Calculated properties

When Ag3PtCu2Al10 (Amm2) is calculated with MACE-MPA-0 (machine-learned potential), the heat of formation is -0.13 eV/atom.
When zinc blende OZn is calculated with WC, the theoretical maximum bandgap in the neighbourhood of the Fermi energy is 0.596 eV and the theoretical HOMO-LUMO gap is 0.596 eV. In experiments on OZn (F-43m), the band gap is 3.27 eV (zinc blende).
When the (110) surface of NiMoO4 (Cmcm) (14.1 Å film) is calculated with optB88-vdW (remark: doubtful), the ionisation energy is 5.24 eV.
We ran optB88-vdW on Br$_2$ClY (No. 12) and found that its heat of formation is -2.57 eV/atom.
We ran r²SCAN on Co$_2$CuFeGe$_8$La$_4$ (No. 8) (remark: doubtful: it includes the strain energy of another functional's geometry) and found that its heat of formation is -0.63 eV/atom.
We ran BLYP on a neutral Mg-on-Ca antisite in CaMgIn (P31m) (27-atom cell) and found that its mean density of states in a window of roughly ±0.4 eV centred on E$_F$ is 0.579 states/eV per atom.
When AgCu3 (R-3m) is calculated with r²SCAN+D3(BJ)-ATM, the mean density of states in a window of roughly ±0.2 eV centred on E$_F$ is 0.279 states/eV per atom.
We ran HSE06 on In at the Si position in As$_2$CdSi (No. 115) (site fraction 1/8) and found that its energy of substitution is -0.39 eV.
We ran HSE03 on BiGaPd$_2$Ti$_2$(110) (No. 122) (8.6 Å thin film) and found that its ionisation energy is 4.16 eV.
When Al at the Sn position in Ir$_2$La$_5$Sn (No. 69) (site fraction 1/4) is calculated with r²SCAN+SOC, the mean density of states in a window of roughly ±0.4 eV centred on E$_F$ is 0.898 states/eV per atom.
We ran optB88-vdW on BiZr (No. 129) and found that its mean density of states in a window of roughly ±0.4 eV centred on E$_F$ is 0.580 states/eV per atom.
We ran HISS on InScZn(11-20) (No. 186) (4.5 Å thin film) (remark: doubtful: it includes the strain energy of another functional's geometry) and found that its surface energy γ is 1.21 J/m2.
We ran r²SCAN on Si at the Sb position in GaHRbSb (No. 156) (site fraction 1/9) and found that its a-axis lattice constant is 4.339 Å, its cell length c is 6.379 Å, its mean distance between the dopant and its 3 nearest neighbours is 2.468 Å and its relative change in mean atomic volume is -1.313 %.
When a two-dimensional (2D) nanosheet of CrITe$_2$ (No. 12) (N = 2 layers) is calculated with MACE-MPA-0+D3(BJ) (machine-learned potential), the cleaving energy is 0.45 J/m2.
We ran LDA on chalcopyrite As$_2$CdSn (No. 122) and found that its theoretical HOMO-LUMO gap is 0.018 eV.
We ran mBEEF on Sb at the As position in AsGa$_4$N$_3$ (No. 6) (site fraction 1/4) (remark: doubtful: it includes the strain energy of another functional's geometry) and found that its energy of substitution is 2.15 eV.
We ran PBEsol on CoCuFeGeSn (No. 51) and found that its mean nearest-neighbour (NN) distance of tin for a coordination number of 6 is 2.586 Å.
We ran HSE06 on Ru$_5$V$_7$ (No. 65) and found that its theoretical band gap E$_g$ is 0.00 eV.
When Cu$_3$Pd$_2$Y$_2$ (No. 12) is calculated with PET-MAD-S 1.6 (machine-learned potential), the bulk modulus is 94 GPa.
When Zr at the vanadium position in Ca$_2$O$_3$V (No. 12) (site fraction 1/8) is calculated with PBEsol+DMFT, the highest long-lived on-site d-electron moment in the paramagnetic (PM) phase is 2.915 μB and the largest instantaneous d-shell magnetic moment is 2.990 μB.
When a neutral missing Se atom (next to 2 Bi and 1 In) in Bi$_2$IInSe$_4$ (No. 12) (supercell size: 24 atoms, reference: pure elements) is calculated with HSE06 (remark: doubtful: it includes the strain energy of another functional's geometry), the ΔE$_f$ is 1.81 eV.
When Ag$_3$Pd(100) (No. 59) (9.3 Å thin film) is calculated with r²SCAN, the mean density of states in a window of roughly ±0.2 eV centred on E$_F$ is 0.300 states/eV per atom.
When Ga$_3$Mg$_2$Pd$_2$(001) (No. 12) (18.6 Å thin film) is calculated with r²SCAN, the mean density of states in a window of roughly ±0.2 eV centred on E$_F$ is 0.320 states/eV per atom.
We ran PBEsol on Cs$_2$CuI$_6$Mn (No. 139) and found that its bulk modulus is 13 GPa.
We ran HSE12s on S$_2$Sc$_3$Se(100) (No. 71) (7.4 Å thin film) and found that its WF is 3.05 eV.
When purple plague (Al$_2$Au) (No. 225) is calculated with MS-B86bl, the mean density of states in a window of roughly ±0.4 eV centred on E$_F$ is 0.293 states/eV per atom.
When Cu$_3$Ni$_2$Pt (No. 156) is calculated with r²SCAN (remark: doubtful), the volume per atom is 12.1 Å³ per atom.
When ZrTiO4 (P2/c) is calculated with SevenNet-0 (machine-learned potential), the volume per atom is 11.0 Å³ per atom.
When Co$_2$IrPt(100) (No. 129) (5.6 Å thin film) is calculated with PBEsol+DMFT, the highest long-lived on-site d-electron moment in the paramagnetic (PM) phase is 1.360 μB, the largest instantaneous d-shell magnetic moment is 1.817 μB and the mass enhancement factor is 2.328.
We ran SevenNet-0+D3(BJ) (machine-learned potential) on Li4Ta7Nb5O32 (P1) and found that its heat of formation is -2.73 eV/atom.
We ran r²SCAN on a neutral vanadium-on-P antisite in a sheet of O$_5$PV (28-atom supercell) and found that its CBM depth below vacuum is 6.11 eV.
We ran BEEF-vdW on InSe$_3$Y$_4$(100) (No. 139) (14.5 Å thin film) and found that its WF is 3.48 eV.